According to r2SCAN+rVV10, monoclinic C13H12O6 (P2_1, #4) has a V/N of 9 A^3/atom.
According to r²SCAN, Mg3TaPt12 (P4/mmm) has a principal EFG component Vzz at the Ta site of -3.25 ×10²¹ V/m², an electric field gradient asymmetry η at the tantalum nucleus of 0.00, a Ta quadrupolar coupling constant CQ (absolute value) of 249 MHz and a highest-frequency Ta NQR line of 53.3 MHz.